First-principles data

| crystal | space group | system | theory | result |
|---|---|---|---|---|
| W2IrCo | P4/mmm | - | BEEF-vdW | density of states within about 0.4 eV of the Fermi level 0.599 states/eV per atom |
| TiV2Ir | F-43m | (110) surface, 8.5 Å film | HSE06 hybrid DFT | density of states within about 0.2 eV of the Fermi level 0.696 states/eV per atom |
| Sc$_4$GeO$_8$ | C2/m | (1 0 0) surface plane, d$_{slab}$ = 15.1 Å | HSE06 hybrid DFT | surface energy 1.26 J/m2 |
| Cu$_3$Ge (copper germanide) | P6$_3$/mmc | Ag atom occupying a Cu lattice site, 1 out of 18 | HSE06 hybrid DFT | substitution energy 0.54 eV |